Calculated properties

- Cu(110) clean surface, reaction ZnEt2 → ZnEt* + Et* (dissociative adsorption), A = 1.08 nm² per surface cell: RPBE//r2SCAN+rVV10 (remark: not checked against measurements) adsorption energy before reaction (negative if bound) -0.01 eV, reaction energy (from the separated reactants to the product) -0.30 eV, reaction energy (from the separated reactants to the product, at the best site found) -0.47 eV
- otherwise adsorbate-free AlN(10-10) surface, reaction Al(CH3)3(g) + NH2* → NH(Al(CH3)2)* + CH4(g) (exchange with a surface group; the two bonds swap partners) at a surface Al atom, with an H-terminated N neighbour, 1.23 nm² supercell: ωB97M-V//r2SCAN+rVV10 (remark: not checked against measurements) adsorption energy before reaction (negative if bound) -2.36 eV, reaction energy (from the separated reactants to the separated products) -2.60 eV, reaction energy (from the separated reactants to the adsorbed products, before desorption) -2.98 eV, desorption energy of the gaseous product 0.38 eV
- hydrogen-passivated silicon (111) surface, reaction CH3(g) + H* → CH4(g) (abstraction by a radical) at a surface Si atom, A = 1.15 nm² per surface cell: HSE06-D3(BJ)//r2SCAN+rVV10 (remark: not checked against measurements) adsorption energy before reaction (negative if bound) -0.12 eV, reaction energy (from the separated reactants to the separated products) -1.32 eV, reaction energy (from the separated reactants to the adsorbed products, before desorption) -1.45 eV, desorption energy of the gaseous product 0.13 eV
- m-HfO<sub>2</sub>(-111) surface with mixed hydroxylation, 2.3 bridging and 2.3 terminal OH per nm², reaction O-Ta(NtBu)(NEt2)2* + H2O → O-Ta(NtBu)(NEt2)(OH)* + HNEt2 (co-reactant's ligand exchange; following O-H* + Ta(NtBu)(NEt2)3 → O-Ta(NtBu)(NEt2)2* + HNEt2; the grafted Ta is bonded to two O of the surface), A = 1.31 nm² per surface cell: rev-vdW-DF2//r2SCAN+rVV10 (remark: not checked against measurements) adsorption energy before reaction (negative if bound) -1.09 eV, reaction energy (from the separated reactants to the separated products) -0.85 eV, reaction energy (from the separated reactants to the separated products, at the best site found) -1.04 eV, reaction energy (from the separated reactants to the adsorbed products, before desorption) -1.02 eV, desorption energy of the gaseous product 0.17 eV
- amorphous Al2O3 with 7.2 F per nm², etch step HF(g) → F (on 1 Al) + H (on 1 O), with the surface's O-Al and O-Al parted (HF splitting its H-F bond, starting over Al and O), 1.11 nm² cell: rev-vdW-DF2//r2SCAN+rVV10 (remark: not checked against measurements; one patch of a glass that a learned potential made; the surface is metastable, as it has a lower form) adsorption energy before reaction (negative if bound) -0.92 eV, reaction energy (from the separated reactants to the product) -1.35 eV
- low-cristobalite SiO<sub>2</sub>(101) carrying 4.9 single silanol (≡Si–OH) sites per nm², etch step (*CH2)SiF(CH3)2 + HCl(g) → *CH3 + SiClF(CH3)2(g) (HCl breaking the last Si-C back bond), simulation cell of 1.63 nm²: HSE06-D3(BJ)//r2SCAN+rVV10 with a ωB97M-V cluster correction (remark: not checked against measurements) adsorption energy before reaction (negative if bound) -0.40 eV, reaction energy (from the separated reactants to the separated products) -0.58 eV, reaction energy (from the separated reactants to the adsorbed products, before desorption) -1.04 eV, desorption energy of the gaseous product 0.46 eV
- clean Ni(111) surface, etch step CHF3(g) → CHF2 (on 1 Ni) + F (on 3 Ni) (CHF3 breaking its C-F bond), surface area of 0.83 nm² per cell: r2SCAN+rVV10 (remark: not checked against measurements) adsorption energy before reaction (negative if bound) -0.25 eV, reaction energy (from the separated reactants to the product) -0.58 eV
- bare (110)-oriented GaAs substrate, etch step PF3(g) → F (on 1 Ga) + PF2 (on 1 As) (PF3 breaking its P-F bond), simulation cell of 1.35 nm²: RPBE//r2SCAN+rVV10 (remark: not checked against measurements) adsorption energy before reaction (negative if bound) 0.15 eV, reaction energy (from the separated reactants to the product) 0.50 eV